With r²SCAN, we obtain for Au4In4Bi3Sb (space group Cm) a density of states within about 0.4 eV of the Fermi energy of 0.396 states/eV per atom.

With GFN1-xTB (tight binding), we obtain for the neutral Ge vacancy (site 1 of 5) in ordered Ge2.5Si2.5C (space group P1) (48-atom supercell) a density of states within about 0.4 eV of the Fermi energy of 0.185 states/eV per atom.

Calculations on TaNb2C3 (space group P4/nmm) with HISS+SOC yield a density of states within about 0.4 eV of the Fermi energy of 0.253 states/eV per atom.

Calculations on a neutral Te self-interstitial in AuAsTe4 (space group C2/m) (36-atom supercell) with GGA-PBEsol yield a density of states within about 0.4 eV of the Fermi energy of 0.497 states/eV per atom.

Calculations on a neutral P-on-As antisite in Al4N2PAs (space group R3m) (32-atom cell) with HSE yield a density of states within about 0.4 eV of the Fermi energy of 0.045 states/eV per atom.

Calculations on substitutional Sb on the Si site in HfRh4Zn2Si (space group P4/mmm) (1/4 substitution) with HSE yield a density of states within about 0.4 eV of the Fermi energy of 0.202 states/eV per atom.

Calculations on substitutional Bi on the Hf site (site 1 of 2) in Hf4TaSe10 (space group P-3m1) (x_Bi = 25%) with rVV10 yield a density of states within about 0.4 eV of the Fermi energy of 0.346 states/eV per atom.

Calculations on Ti2Pt2S3Se5 (space group Pm) with HSE06+D3(BJ) yield a density of states within about 0.4 eV of the Fermi energy of 0.068 states/eV per atom.